Relaxed structures from a DFT study of these cases:
- C on O's site with added H near the interface of amorphous HfO2 on amorphous InGa3Zn2O8
- C on O's site near the interface of amorphous HfO2 on amorphous InGa3Zn2O8

They can include metastable forms and reference structures, such as a clean host or a free molecule. Learned potentials proposed many of the starting structures, and made any amorphous part.

A periodic cell (CGa30HHf40In10O159Zn20, charge +7), relaxed in r2SCAN:
261
Lattice="11 0 0 0 11 0 0 0 25.96" pbc="T T T"
O 8.331 1.408 0.027
Ga 0.952 4.974 0.138
O 5.83 9.06 0.282
O 0.793 1.39 0.376
Ga 1.806 9.434 0.389
O 4.124 0.296 0.576
Zn 4.665 2.14 0.705
O 4.518 5.92 0.743
O 0.626 8.041 0.662
O 10.19 5.842 0.828
O 3.413 8.584 0.886
In 9.913 2.422 1.123
O 7.971 9.839 1.363
Zn 7.161 8.025 1.455
Zn 7.562 0.737 1.648
O 1.804 5.675 1.651
O 7.27 5.982 1.717
Ga 4.743 9.931 1.727
In 10.018 9.85 1.834
O 1.171 10.382 1.892
Zn 5.607 4.875 2.014
Ga 1.577 1.355 2.083
O 3.219 2.32 2.139
O 5.968 2.953 2.22
Ga 0.497 6.957 2.256
O 0.65 3.09 2.379
Ga 9.018 5.742 2.405
In 3.524 7.013 2.409
O 9.675 7.784 2.457
O 9.45 0.862 2.603
Zn 2.549 4.105 2.587
O 9.111 3.811 2.69
O 6.027 0.21 2.751
O 5.44 8.035 2.847
O 3.6 10.252 3.238
Zn 4.765 1.823 3.261
O 1.799 7.872 3.321
Zn 7.509 3.123 3.394
O 4.14 5.243 3.48
O 10.646 5.816 3.63
Ga 1.645 9.746 3.667
Ga 10.867 3.999 3.784
O 1.268 0.86 3.958
Ga 7.005 10.46 4.132
O 8.09 6.177 4.235
Ga 6.555 7.409 4.156
O 10.724 9.645 4.159
O 7.717 8.826 4.351
O 1.943 4.173 4.582
In 9.632 7.821 4.561
In 10.167 0.667 4.736
O 6.669 3.584 5.007
Ga 4.016 10.737 4.972
O 8.062 0.668 5.092
O 3.986 1.642 5.068
O 10.551 2.886 5.234
Ga 3.394 5.151 5.22
In 1.934 2.244 5.329
O 2.415 9.864 5.465
Ga 7.308 5.155 5.626
O 5.996 6.474 5.62
O 5.76 10.531 5.55
O 3.247 6.802 5.927
Zn 5.246 2.848 6.099
Ga 2.596 8.358 6.432
O 9.854 7.718 6.601
Ga 7.092 0.43 6.678
O 10.705 0.118 6.799
O 4.105 4.279 6.766
Ga 10.691 3.43 7.065
Zn 4.949 6.868 7.065
O 4.328 8.885 7.245
Zn 10.813 9.249 7.162
O 1.366 2.59 7.27
O 8.099 4.971 7.261
O 6.356 1.95 7.397
O 3.768 0.021 7.59
O 10.732 5.186 7.594
C 4.596 10.079 7.695
Ga 9.187 6.441 7.779
O 9.406 2.378 7.856
O 1.563 8.194 7.919
O 8.173 10.537 7.927
Ga 9.735 0.59 8.338
O 7.526 7.37 8.333
O 5.73 10.255 8.271
Zn 2.265 1.441 8.419
In 7.722 3.326 8.629
Ga 4.08 4.4 8.717
Zn 0.939 6.193 8.689
O 4.446 6.385 8.798
Ga 7.352 9.111 8.881
Zn 5.346 1.432 9.036
H 4.222 8.656 9.065
O 10.941 9.764 9.14
O 3.675 2.589 9.168
O 5.914 4.28 9.408
Ga 1.826 9.377 9.45
O 10.136 6.877 9.561
O 2.362 5.34 9.754
O 3.681 8.845 9.841
O 1.93 0.264 9.941
In 6.336 6.3 9.915
O 7.03 1.781 10.005
O 9.626 0.939 10.209
Ga 10.168 8.602 10.326
Ga 3.305 6.939 10.351
O 6.186 8.549 10.373
O 8.515 9.421 10.454
O 4.763 0.466 10.618
O 8.535 4.077 10.588
O 1.614 7.901 10.674
Zn 0.286 0.239 11.014
Ga 7.934 0.508 11.026
Ga 9.52 5.703 11.037
In 3.284 1.67 11.213
O 10.991 4.466 11.202
O 7.926 6.648 11.211
Ga 5.092 9.821 11.203
Zn 6.871 3.233 11.385
O 4.685 6.355 11.442
Ga 1.796 4.609 11.511
O 3.381 3.689 11.683
Ga 7.563 8.41 11.785
In 9.758 2.838 11.999
O 10.846 9.357 11.957
O 6.833 10.425 12.204
Ga 0.976 7.815 12.448
O 7.971 1.729 12.493
Ga 4.526 4.889 12.509
O 10.407 6.722 12.552
O 4.266 9.087 12.619
O 10.828 1.159 12.652
O 2.024 6.116 12.707
O 2.548 0.771 12.889
O 6.031 3.931 12.887
O 1.206 3.529 13.254
O 7.484 8.046 13.547
Zn 10.168 10.389 13.469
O 9.489 4.112 13.665
Zn 3.032 10.06 13.669
Hf 0.165 5.232 13.781
Zn 5.718 8.727 13.814
O 1.787 8.411 14.031
Hf 7.053 0.799 14.126
Hf 1.294 1.754 14.155
O 4.256 5.208 14.34
O 8.658 10.686 14.637
Zn 8.271 6.732 14.719
O 5.377 1.926 14.821
Hf 3.066 6.89 14.756
Hf 5.72 3.95 15.014
O 0.353 10.895 15.033
O 4.768 7.846 15.217
O 5.862 10.415 15.162
O 1.576 5.564 15.277
O 8.034 2.136 15.367
O 10.704 2.364 15.353
O 7.348 5.046 15.401
O 10.018 5.81 15.449
O 3.001 10.467 15.536
O 2.623 2.244 15.614
Hf 9.152 3.883 15.818
Hf 9.637 0.838 16.041
Hf 4.386 0.791 16.272
Hf 1.271 9.516 16.309
O 7.705 7.643 16.373
O 2.431 7.656 16.605
O 10.779 8.032 16.64
Hf 6.032 8.867 16.623
O 5.421 4.115 16.99
Hf 0.632 6.189 16.987
O 10.969 4.061 17.075
Hf 1.832 3.079 17.285
O 10.211 10.4 17.405
O 5.93 1.275 17.572
O 8.427 4.415 17.682
Hf 6.817 5.769 17.733
Hf 9.062 8.546 17.712
O 4.713 9.956 17.742
O 9.425 1.896 17.809
O 5.352 7.334 17.773
O 7.462 9.842 17.817
O 3.505 1.956 17.949
O 2.187 4.961 17.971
O 2.05 10.082 17.978
Hf 3.507 8.188 18.449
O 0.994 1.721 18.475
Hf 5.328 2.949 18.743
O 10.71 5.828 18.816
O 8.171 6.965 18.75
Hf 9.992 3.738 18.931
O 1.573 7.631 19.057
Hf 10.155 0.512 19.175
Hf 6.501 0.133 19.255
Hf 2.721 0.538 19.372
O 6.107 4.899 19.381
O 10.09 8.569 19.481
O 3.739 6.536 19.668
O 6.981 2.231 19.76
Hf 1.744 5.724 19.917
O 4.712 1.023 19.996
O 3.31 9.544 20.075
O 8.434 10.906 20.096
O 0.768 3.919 20.167
O 0.803 10.909 20.227
Hf 9.476 6.682 20.284
O 9.878 2.166 20.405
O 4.255 3.522 20.388
O 8.991 4.692 20.501
Hf 0.915 8.892 20.582
O 6.218 9.799 20.852
O 2.421 1.707 21.088
Hf 4.734 5.414 21.095
Hf 7.611 3.359 21.322
O 0.335 6.831 21.286
Hf 0.593 2.363 21.492
O 8.222 7.711 21.468
O 2.632 5.63 21.727
Hf 4.422 9.161 21.809
Hf 8.177 9.723 21.795
O 10.312 9.57 21.885
Hf 4.274 2.117 21.969
O 6.7 5.052 21.966
O 5.264 7.264 21.957
O 2.294 8.513 22.096
O 4.349 0.074 22.47
O 6.284 2.261 22.53
O 4.309 4.115 22.854
Hf 7.084 6.84 22.929
O 8.726 2.942 22.964
O 0.563 3.561 23.076
Hf 1.646 6.835 23.054
O 0.485 1.052 23.195
O 7.067 8.852 23.453
O 8.729 10.782 23.491
O 8.946 6.176 23.699
Hf 10.801 10.231 23.729
O 0.307 8.249 23.875
O 4.271 9.008 23.934
O 3.284 1.814 23.97
Hf 9.777 4.36 23.981
Hf 7.176 2.284 24.448
O 3.168 6.499 24.39
O 0.41 5.843 24.509
Hf 4.051 10.953 24.494
Hf 1.388 2.238 24.625
O 5.898 6.185 24.555
Hf 4.185 4.643 24.717
O 6.213 0.408 24.761
O 1.948 10.386 24.805
Hf 7.667 9.904 25.131
O 8.155 3.996 25.211
O 5.523 3.202 25.329
Hf 10.119 7.425 25.302
Hf 4.617 7.629 25.338
O 10.806 3.518 25.535
O 2.436 3.917 25.455
O 9.848 9.661 25.503
O 8.123 7.694 25.645
Zn 7.463 5.699 25.727

A periodic cell (CGa30HHf40In10O159Zn20, charge +7), relaxed in r2SCAN:
261
Lattice="11 0 0 0 11 0 0 0 25.96" pbc="T T T"
O 8.226 1.258 0.014
Ga 0.93 5.011 0.126
O 0.79 1.398 0.353
O 5.851 9.142 0.368
Ga 1.774 9.435 0.407
O 4.034 0.336 0.535
Zn 4.614 2.172 0.681
O 4.482 5.947 0.715
O 0.497 8.122 0.721
O 10.17 5.854 0.815
O 3.384 8.583 0.882
In 9.89 2.384 1.084
Zn 7.106 7.987 1.518
O 1.775 5.677 1.648
Zn 7.506 0.718 1.671
O 7.272 5.925 1.653
Ga 4.686 10.01 1.678
Zn 5.596 4.858 1.935
In 10.027 9.802 1.867
O 1.169 10.407 1.898
Ga 1.572 1.344 2.08
O 7.916 9.746 2.129
O 3.221 2.301 2.155
O 5.971 2.917 2.155
Ga 0.444 6.918 2.275
O 0.663 3.057 2.382
Ga 8.998 5.695 2.392
O 9.472 0.882 2.548
In 3.503 7.005 2.489
O 9.579 7.682 2.505
O 9.129 3.776 2.642
Zn 2.545 4.101 2.596
O 5.939 0.197 2.781
O 5.462 7.893 2.892
O 1.733 7.872 3.247
O 3.567 10.121 3.197
Zn 4.784 1.811 3.251
Zn 7.519 3.08 3.287
O 4.211 5.152 3.386
O 10.627 5.759 3.645
Ga 1.601 9.699 3.675
Ga 10.882 3.958 3.781
Ga 7.201 10.198 3.834
O 1.311 0.812 3.98
O 10.654 9.597 4.096
O 8.027 6.022 4.236
Ga 6.458 7.162 4.212
O 2.058 4.133 4.589
In 9.514 7.765 4.584
In 10.199 0.659 4.688
O 7.482 8.621 4.769
O 8.069 0.453 4.945
Ga 3.952 10.617 4.903
O 6.791 3.342 4.994
O 4.038 1.479 5.067
O 10.58 2.842 5.224
Ga 3.593 5.111 5.201
In 2.015 2.225 5.322
O 3.239 6.839 5.419
O 2.416 9.731 5.468
O 5.734 10.372 5.542
Ga 7.315 4.948 5.618
O 5.848 6.135 5.629
H 5.928 9.442 5.744
Zn 5.336 2.634 6.054
Ga 2.694 8.164 6.404
Ga 7.297 0.373 6.597
O 9.831 7.645 6.593
O 10.638 0.039 6.684
O 4.162 4.042 6.66
Zn 10.891 9.18 7.044
Ga 10.755 3.323 7.068
O 4.436 8.675 7.178
O 1.414 2.467 7.268
O 8.09 4.898 7.27
Zn 5.614 7.027 7.27
O 6.437 1.778 7.378
O 10.764 5.083 7.561
Ga 9.234 6.317 7.731
O 1.561 8.109 7.833
C 4.525 9.825 7.803
O 3.551 10.622 7.799
O 9.478 2.243 7.85
O 8.181 10.466 7.943
O 7.331 7.346 8.252
O 5.661 10.131 8.313
Ga 9.837 0.429 8.376
Zn 2.353 1.389 8.448
Ga 4.387 4.214 8.529
O 4.53 6.144 8.617
In 7.854 3.216 8.675
Zn 0.878 6.245 8.651
Ga 7.36 9.076 8.949
O 10.95 9.838 8.981
Zn 5.487 1.177 9.062
O 3.872 2.471 9.098
O 6.083 4.207 9.397
O 10.021 6.83 9.443
Ga 1.852 9.395 9.368
O 2.228 5.516 9.804
O 3.537 8.683 9.816
O 1.953 0.279 10.002
O 7.085 1.726 10.037
In 6.412 6.225 10.018
Ga 3.469 6.849 10.037
O 9.695 0.909 10.257
Ga 10.329 8.612 10.269
O 8.616 9.279 10.37
O 6.225 8.557 10.458
O 8.584 4.083 10.591
O 1.157 8.057 10.567
O 4.86 0.325 10.722
Ga 9.539 5.763 11.022
Ga 4.741 9.544 10.975
Zn 0.358 0.277 11.145
Ga 8.047 0.543 11.11
In 3.417 1.669 11.182
O 10.993 4.566 11.317
O 4.708 6.335 11.329
O 7.952 6.664 11.277
Zn 6.896 3.226 11.394
Ga 1.818 4.741 11.51
O 3.379 3.73 11.562
Ga 7.65 8.502 11.835
In 9.783 2.913 12.038
O 10.801 9.514 12.044
Ga 0.943 7.943 12.447
O 7.282 10.423 12.377
O 7.985 1.858 12.533
Ga 4.507 4.913 12.451
O 10.397 6.817 12.573
O 4.266 9.068 12.643
O 10.853 1.281 12.747
O 2.037 6.259 12.711
O 6.026 4 12.844
O 2.618 0.826 12.865
O 1.316 3.653 13.274
O 7.469 8.026 13.57
Zn 10.162 10.438 13.56
Zn 3.084 10.124 13.666
O 9.592 4.113 13.757
Hf 0.189 5.332 13.78
Zn 5.755 8.808 13.796
Hf 1.399 1.866 14.11
O 1.777 8.507 14.056
Hf 7.2 0.809 14.174
O 4.247 5.277 14.272
Zn 8.305 6.802 14.743
Hf 3.079 6.96 14.713
O 5.531 2.008 14.81
O 8.756 10.711 14.825
Hf 5.724 4.038 14.977
O 0.442 10.976 15.057
O 4.771 7.916 15.204
O 5.902 10.478 15.16
O 1.587 5.639 15.291
O 8.247 2.182 15.369
O 7.375 5.079 15.381
O 10.03 5.924 15.45
O 2.801 2.31 15.538
O 3.091 10.512 15.538
O 0.048 2.46 15.584
Hf 9.171 3.989 15.857
Hf 9.8 0.947 16.102
Hf 4.408 0.923 16.209
Hf 1.337 9.554 16.256
O 7.683 7.687 16.401
O 2.456 7.705 16.604
Hf 6.015 8.925 16.621
O 10.793 8.134 16.656
O 5.422 4.186 16.962
Hf 0.637 6.282 16.997
Hf 1.732 3.106 17.147
O 10.906 4.216 17.123
O 10.167 10.486 17.468
O 5.903 1.35 17.563
O 8.394 4.498 17.712
Hf 6.788 5.841 17.745
Hf 9.048 8.626 17.709
O 5.319 7.379 17.765
O 7.441 9.892 17.829
O 4.758 9.991 17.838
O 3.459 2.029 17.906
O 9.435 1.996 17.854
O 2.059 10.143 17.949
O 2.135 4.953 17.977
Hf 3.497 8.245 18.45
O 0.976 1.814 18.46
Hf 5.272 3.018 18.715
O 10.701 5.915 18.845
O 8.135 7.051 18.774
Hf 9.968 3.82 18.96
O 1.545 7.682 19.046
Hf 6.412 0.155 19.225
Hf 10.078 0.576 19.218
Hf 2.665 0.625 19.325
O 6.046 4.966 19.38
O 10.052 8.653 19.506
O 3.702 6.589 19.672
O 6.912 2.285 19.756
Hf 1.712 5.767 19.905
O 4.646 1.072 19.98
O 3.222 9.587 20.095
O 8.357 10.965 20.108
O 0.7 3.995 20.232
O 0.758 10.98 20.202
Hf 9.458 6.749 20.272
O 9.808 2.237 20.45
O 4.197 3.57 20.373
O 8.941 4.766 20.521
Hf 0.907 8.963 20.575
O 6.168 9.815 20.851
O 2.369 1.766 21.085
Hf 4.688 5.445 21.081
Hf 7.589 3.379 21.308
O 0.306 6.914 21.3
Hf 0.547 2.413 21.504
O 8.238 7.734 21.533
O 2.584 5.695 21.737
Hf 4.369 9.203 21.797
Hf 8.153 9.757 21.768
Hf 4.225 2.158 21.941
O 10.292 9.661 21.903
O 6.66 5.076 21.961
O 5.219 7.295 21.957
O 2.236 8.585 22.145
O 4.275 0.107 22.444
O 6.242 2.292 22.521
O 4.267 4.157 22.843
Hf 7.008 6.855 22.894
O 8.671 2.98 22.986
O 0.502 3.596 23.101
Hf 1.591 6.894 23.052
O 0.442 1.084 23.21
O 7.026 8.892 23.437
O 8.663 10.829 23.473
Hf 10.741 10.283 23.767
O 3.232 1.851 23.945
O 8.795 6.176 23.886
O 0.185 8.291 23.916
O 4.28 9.041 23.945
Hf 9.727 4.367 24.027
Hf 7.113 2.274 24.433
O 3.139 6.565 24.392
O 0.351 5.885 24.504
Hf 3.961 10.981 24.459
Hf 1.357 2.283 24.618
O 5.881 6.229 24.561
O 6.109 0.42 24.709
Hf 4.148 4.696 24.705
O 1.885 10.356 24.797
Hf 7.584 9.939 25.047
O 5.479 3.233 25.301
O 8.155 3.897 25.299
Hf 10.033 7.459 25.34
O 2.409 3.96 25.438
Hf 4.586 7.665 25.367
O 10.786 3.535 25.553
O 9.716 9.776 25.591
Zn 7.439 5.663 25.675
O 8.069 7.872 25.733

A periodic cell (CGa30HHf40In10O159Zn20, charge +7), relaxed in r2SCAN:
261
Lattice="11 0 0 0 11 0 0 0 25.96" pbc="T T T"
O 8.297 1.38 0.044
Ga 0.947 4.978 0.108
O 5.803 9.042 0.296
O 0.784 1.391 0.373
Ga 1.79 9.415 0.365
O 4.066 0.248 0.608
Zn 4.646 2.088 0.669
O 4.488 5.899 0.712
O 0.56 8.068 0.653
O 10.19 5.843 0.821
O 3.378 8.548 0.894
In 9.912 2.383 1.108
O 7.928 9.828 1.419
Zn 7.141 7.994 1.466
O 1.781 5.646 1.643
Zn 7.515 0.727 1.675
O 7.253 5.934 1.685
Ga 4.707 9.871 1.727
In 9.99 9.815 1.804
Zn 5.608 4.811 1.925
O 1.158 10.388 1.86
Ga 1.581 1.328 2.078
O 3.228 2.284 2.145
O 6.006 2.866 2.17
Ga 0.444 6.919 2.204
O 0.664 3.035 2.415
Ga 8.992 5.702 2.369
In 3.495 6.964 2.447
O 9.588 7.739 2.436
O 9.448 0.843 2.6
Zn 2.554 4.083 2.578
O 9.135 3.784 2.662
O 5.965 0.129 2.792
O 5.425 7.963 2.833
Zn 4.785 1.809 3.245
O 1.73 7.854 3.226
Zn 7.538 3.072 3.33
O 3.554 10.069 3.308
O 4.227 5.151 3.39
O 10.616 5.796 3.622
Ga 1.603 9.681 3.584
Ga 10.868 3.987 3.776
O 1.322 0.78 3.991
Ga 6.485 7.264 4.145
O 10.705 9.587 4.108
Ga 6.994 10.342 4.125
O 8.033 6.07 4.225
O 7.636 8.689 4.418
In 9.589 7.752 4.525
O 2.039 4.189 4.568
In 10.186 0.628 4.703
Ga 4.066 10.669 4.947
O 6.733 3.421 4.984
O 8.085 0.532 5.072
O 3.998 1.54 5.054
O 10.6 2.847 5.22
Ga 3.585 5.146 5.184
In 1.977 2.28 5.279
O 3.194 6.878 5.388
Ga 7.275 5.027 5.597
O 5.862 6.281 5.593
O 2.37 9.754 5.564
O 5.769 10.455 5.582
Zn 5.318 2.665 6.058
H 1.748 10.321 6.07
Ga 2.708 8.077 6.529
O 9.756 7.625 6.565
O 10.79 0 6.706
Ga 7.153 0.343 6.673
O 4.168 4.111 6.652
Ga 10.747 3.33 7.066
Zn 10.751 9.117 7.128
O 1.419 2.498 7.248
O 4.411 8.709 7.197
O 8.047 4.911 7.255
Zn 5.647 7.115 7.263
O 6.403 1.841 7.419
O 10.73 5.086 7.578
Ga 9.192 6.315 7.739
O 3.603 10.721 7.713
O 9.481 2.237 7.844
C 4.541 9.879 7.77
O 1.517 8.122 7.872
O 8.198 10.471 7.945
O 7.344 7.367 8.27
O 5.67 10.158 8.311
Ga 9.847 0.439 8.375
Zn 2.337 1.439 8.461
Ga 4.367 4.268 8.526
O 4.528 6.206 8.596
In 7.832 3.22 8.657
Zn 0.823 6.189 8.742
Ga 7.361 9.1 8.969
O 10.904 9.819 9.013
Zn 5.45 1.247 9.085
O 3.834 2.53 9.115
O 6.061 4.234 9.39
Ga 1.806 9.4 9.412
O 9.994 6.837 9.453
O 2.252 5.515 9.809
O 3.51 8.718 9.814
O 1.926 0.287 9.979
O 7.078 1.741 10.045
In 6.403 6.237 10.018
Ga 3.467 6.878 10.037
O 9.691 0.921 10.258
Ga 10.3 8.604 10.32
O 8.597 9.297 10.403
O 6.203 8.577 10.454
O 8.567 4.094 10.584
O 1.138 8.04 10.585
O 4.824 0.355 10.707
Ga 9.516 5.761 11.039
Ga 4.725 9.574 10.971
Ga 8.041 0.556 11.117
Zn 0.348 0.292 11.159
In 3.396 1.697 11.203
O 10.991 4.566 11.265
O 4.699 6.352 11.328
O 7.934 6.679 11.285
Zn 6.899 3.237 11.405
Ga 1.809 4.744 11.528
O 3.373 3.745 11.596
Ga 7.615 8.516 11.85
In 9.785 2.924 12.037
O 10.8 9.516 12.057
O 7.245 10.442 12.377
O 7.986 1.867 12.537
Ga 4.509 4.936 12.462
Ga 0.938 7.939 12.467
O 10.386 6.815 12.574
O 4.254 9.097 12.637
O 2.023 6.259 12.722
O 10.832 1.282 12.754
O 6.024 4.015 12.846
O 2.576 0.822 12.854
O 1.281 3.653 13.268
O 7.448 8.037 13.582
Zn 10.155 10.445 13.571
O 9.573 4.134 13.743
Zn 3.065 10.132 13.677
Hf 0.179 5.338 13.799
Zn 5.734 8.835 13.803
Hf 1.378 1.867 14.127
O 1.772 8.507 14.063
Hf 7.189 0.819 14.18
O 4.246 5.285 14.281
Zn 8.287 6.796 14.743
Hf 3.074 6.965 14.731
O 5.516 2.009 14.811
O 8.742 10.711 14.827
Hf 5.719 4.038 14.987
O 0.435 10.983 15.063
O 4.766 7.924 15.205
O 5.896 10.483 15.164
O 1.583 5.637 15.3
O 8.231 2.184 15.377
O 7.371 5.08 15.387
O 2.783 2.31 15.544
O 10.024 5.917 15.461
O 3.076 10.519 15.544
O 0.006 2.466 15.566
Hf 9.172 3.983 15.864
Hf 9.784 0.941 16.112
Hf 4.411 0.913 16.224
Hf 1.322 9.558 16.276
O 7.687 7.684 16.4
O 2.455 7.708 16.607
Hf 6.022 8.925 16.623
O 10.794 8.123 16.65
O 5.419 4.18 16.965
Hf 0.64 6.277 17.015
O 10.914 4.203 17.129
Hf 1.741 3.102 17.166
O 10.187 10.473 17.466
O 5.915 1.344 17.566
O 8.396 4.48 17.711
Hf 6.798 5.836 17.747
Hf 9.054 8.613 17.712
O 5.328 7.379 17.763
O 7.45 9.886 17.832
O 4.755 9.995 17.821
O 3.47 2.02 17.912
O 9.434 1.977 17.864
O 2.15 4.949 17.976
O 2.059 10.131 17.963
O 0.986 1.796 18.46
Hf 3.506 8.238 18.453
Hf 5.286 3.011 18.722
O 8.153 7.031 18.768
O 10.7 5.902 18.851
Hf 9.973 3.808 18.969
O 1.553 7.664 19.031
Hf 6.428 0.153 19.236
Hf 10.083 0.556 19.231
Hf 2.681 0.611 19.335
O 6.051 4.964 19.375
O 10.073 8.629 19.491
O 3.714 6.585 19.673
O 6.925 2.281 19.763
Hf 1.725 5.752 19.905
O 4.662 1.059 19.987
O 3.241 9.583 20.089
O 8.362 10.956 20.12
O 0.719 3.976 20.221
O 0.769 10.967 20.214
Hf 9.458 6.742 20.291
O 9.83 2.221 20.448
O 4.224 3.552 20.384
O 8.952 4.752 20.525
Hf 0.912 8.942 20.561
O 6.168 9.819 20.857
O 2.394 1.743 21.098
Hf 4.707 5.437 21.086
Hf 7.596 3.37 21.324
O 0.323 6.891 21.285
Hf 0.571 2.396 21.501
O 8.2 7.753 21.49
O 2.606 5.66 21.724
Hf 4.374 9.183 21.805
Hf 8.121 9.762 21.806
O 10.27 9.634 21.877
Hf 4.252 2.136 21.955
O 6.668 5.063 21.963
O 5.235 7.287 21.958
O 2.26 8.552 22.111
O 4.317 0.089 22.476
O 6.266 2.268 22.54
O 4.28 4.12 22.846
Hf 7.043 6.857 22.91
O 8.705 2.947 22.978
Hf 1.615 6.864 23.038
O 0.547 3.574 23.099
O 0.456 1.067 23.199
O 7.034 8.867 23.474
O 8.672 10.818 23.508
O 8.899 6.173 23.725
Hf 10.75 10.257 23.721
O 0.249 8.27 23.862
O 4.245 9.011 23.939
O 3.269 1.821 23.989
Hf 9.752 4.359 23.99
O 3.134 6.502 24.384
Hf 7.16 2.278 24.451
O 0.382 5.859 24.497
O 5.873 6.189 24.541
Hf 4.021 10.951 24.493
Hf 1.373 2.241 24.62
Hf 4.161 4.644 24.711
O 6.161 0.416 24.794
O 1.919 10.383 24.794
Hf 7.623 9.908 25.149
O 8.139 3.978 25.23
O 5.5 3.204 25.335
Hf 10.076 7.431 25.276
Hf 4.584 7.617 25.336
O 10.789 3.52 25.544
O 2.419 3.915 25.452
O 9.792 9.676 25.504
Zn 7.441 5.701 25.685
O 8.091 7.705 25.659
